Formula  System  Theory  Electric dipole moment at an internuclear distance of 0.6 Å [D]  Electric dipole moment at an internuclear distance of 0.7 Å [D]  Electric dipole moment at an internuclear distance of 0.8 Å [D]  Electric dipole moment at an internuclear distance of 0.9 Å [D]  Electric dipole moment at an internuclear distance of 1 Å [D]  Electric dipole moment at an internuclear distance of 1.1 Å [D]
neutral Si atom interacting with a neutral Hg atom in vacuum  positive sign corresponds to δ+ on Hg, lowest electronic state obtained  scalar-relativistic r2SCAN  1.60  2.56  3.51  1.22  -1.06  -0.32